Ga₂In₂AsPSb₂ (Pm, monoclinic)
functional: LDA
remark: doubtful: it includes the strain energy of another functional's geometry
ΔE_mix vs. P3m1 GaInAsSb and P3m1 GaInPSb: 0.141 meV per atom